DFT results

monoclinic CaTlSbBr2Cl4 [No. 5] / PBEsol / longitudinal sound velocity vl (polycrystalline) 2.481 km/s / polycrystalline transverse sound velocity 1.189 km/s / elastic-constant Debye temperature TD 124.1 K